Computed values

| Compound | Symmetry | System | Functional | Frequency of the lowest Γ-point optical mode (negative values denote imaginary frequencies) [cm⁻¹] |
|---|---|---|---|---|
| monoclinic BS3Y | C2/m | +2.25% biaxial strain parallel to (001) | r2SCAN | 102.2 |